Hf2MoPd (space group Fm-3m) by DFT (r2SCAN) (remark: metallic, and in good metals electrons carry most of the heat) -> carrier thermal conductivity at room temperature according to the Wiedemann–Franz law 66 W m⁻¹ K⁻¹, K/G 2.21, v_l 4.58 km/s, shear wave velocity 2.43 km/s, mean acoustic wave velocity 2.72 km/s, Debye temperature (Θ_D) 310 K, κ_L,min 0.77 W m⁻¹ K⁻¹
Ag4Bi3InS8 (space group R-3m) by DFT (r2SCAN) -> imaginary part of the interband dielectric function at 3 eV 27, imaginary part of the interband dielectric function at 5 eV 6.2
C26H30N8O6S2 (space group #2) by r2SCAN+rVV10 -> DOS effective mass m_d* of the conduction band 8.1 m_0, effective density of states in the conduction band at room temperature 5.8e+20 cm⁻³, splitting between the lowest and second-lowest conduction bands 1.51 eV, hole effective mass 34 m_0, hole density-of-states effective mass 18 m_0, effective density of states in the valence band at room temperature 1.9e+21 cm⁻³
Tl2ErYSe4 (space group #10) by r2SCAN+rVV10 shifted to the HSE06 gap -> long-wavelength index of refraction 2.72, ε_∞ 7.37, refractive index n (λ = 589 nm) 2.95, optical birefringence (λ → ∞) 0.107, birefringence at a wavelength of 589 nm 0.138, threshold energy for direct absorption of 1 per micrometer 2.98 eV
Ba2MgFe2B2P4O18 (space group #1) by r2SCAN+U -> 5p orbital population per Ba atom (occupied states) 6.0, band center ε_5p − E_VBM of occupied Ba states -12.31 eV, 3d orbital population per Fe atom (occupied states) 6.1, band center ε_3d − E_VBM of occupied Fe states -3.38 eV, 2p orbital population per B atom (occupied states) 1.1, band center ε_2p − E_VBM of occupied B states -7.98 eV
Ca2Cu3In5 (space group #36) by DFT (r2SCAN) -> 3d orbital population per Cu atom (occupied states) 9.8, DOS-weighted average of E − E_F over occupied Cu 3d states -3.15 eV, 5s orbital population per In atom (occupied states) 1.3, DOS-weighted average of E − E_F over occupied In 5s states -5.48 eV, 5p orbital population per In atom (occupied states) 2.5, DOS-weighted average of E − E_F over occupied In 5p states -2.74 eV
SrCuSb (space group #194) by DFT (r2SCAN) -> r2SCAN gap without SOC 0.07 eV
Fe6NiGe6 (space group #71) by DFT (r2SCAN) -> 3d orbital population per Fe atom (occupied states) 6.8, DOS-weighted average of E − E_F over occupied Fe 3d states -2.94 eV, 3d orbital population per Ni atom (occupied states) 9.0, DOS-weighted average of E − E_F over occupied Ni 3d states -1.50 eV, 4s orbital population per Ge atom (occupied states) 1.5, DOS-weighted average of E − E_F over occupied Ge 4s states -9.34 eV
RbNa2Au3P2 (space group #166) by DFT (r2SCAN) -> basal-plane hole effective mass 0.25 m_0, hole effective mass along c 1.7 m_0
Mg4Rh2Cu (space group R-3m) by DFT (r2SCAN) -> Drude plasma frequency 4.88 eV, r.m.s. Fermi speed 6.82 ×10⁵ m/s, resistivity–mean free path product (ρλ) 15.1 ×10⁻¹⁶ Ω m², minimum plasma frequency 4.51 eV, max. plasma freq. 5.06 eV, ρ × λ (best axis) 14.1 ×10⁻¹⁶ Ω m²
Ca3AuZn3 (space group #12) by DFT (r2SCAN) -> 5d orbital population per Au atom (occupied states) 9.8, DOS-weighted average of E − E_F over occupied Au 5d states -4.89 eV, 3d orbital population per Zn atom (occupied states) 10, DOS-weighted average of E − E_F over occupied Zn 3d states -7.41 eV
K2HBr (space group #62) by r2SCAN+rVV10 -> 3p orbital population per K atom (occupied states) 6.0, band center ε_3p − E_VBM of occupied K states -13.12 eV, 1s orbital population per H atom (occupied states) 1.6, band center ε_1s − E_VBM of occupied H states -0.31 eV, 4p orbital population per Br atom (occupied states) 5.8, band center ε_4p − E_VBM of occupied Br states -2.45 eV
UCo4B (space group P6/mmm) by DFT (r2SCAN) -> J_s 0.22 T, spin polarization of the density of states at the Fermi level -61 %
Ca2Zn12Ga5 (space group R-3m) by DFT (r2SCAN) -> imaginary part of the interband dielectric function at 3 eV 14, imaginary part of the interband dielectric function at 5 eV 3.5
Pd8Si (space group #139) by DFT (r2SCAN) -> CIELAB lightness 85, colour parameter a* 0.00, colour coordinate b* 5, metric chroma C*_ab 5
Zr2CuAuGa2 (space group P3m1) by DFT (r2SCAN) -> incompressibility 134 GPa
CaRu2P2 (space group #139) by DFT (r2SCAN) -> 4d orbital population per Ru atom (occupied states) 7.5, DOS-weighted average of E − E_F over occupied Ru 4d states -3.13 eV, 3p orbital population per P atom (occupied states) 3.5, DOS-weighted average of E − E_F over occupied P 3p states -5.07 eV
SrMg2P2 (space group #164) by r2SCAN + SOC -> valence-band Δ_SO 0.062 eV, spin-orbit-induced spin splitting in the valence band 0.00 meV, valence-band spin-splitting coefficient α 0.00 eV Å, magnitude of the conduction-band spin splitting 0.00 meV, coefficient α of the linear-in-k spin splitting in the conduction band 0.00 eV Å
Ti2Zn (space group #63) by DFT (r2SCAN) -> average imaginary part of the interband relative permittivity (800–2500 nm) 34
C6H5CuOS (space group #19) by hybrid DFT (HSE06) -> calculated VBM–CBM gap 2.38 eV
(VO)2(SeO3)2·5H2O (space group #15) by r2SCAN+U+rVV10 -> 3d orbital population per V atom (occupied states) 3.0, band center ε_3d − E_VBM of occupied V states -3.19 eV, 1s orbital population per H atom (occupied states) 0.4, band center ε_1s − E_VBM of occupied H states -8.11 eV, 4p orbital population per Se atom (occupied states) 2.1, band center ε_4p − E_VBM of occupied Se states -5.85 eV
NaInP2S6 (space group Fdd2) by hybrid DFT (HSE06) -> calculated VBM–CBM gap 3.34 eV
Sr2Zn3Ga2 (space group #12) by DFT (r2SCAN) -> magnitude of the Ga quadrupole coupling constant 18.1 MHz, highest-frequency Ga NQR line 9.08 MHz
BaCu2GaGe (space group #129) by DFT (r2SCAN) -> ε_1 at 633 nm -7.9, ε″(633 nm) 11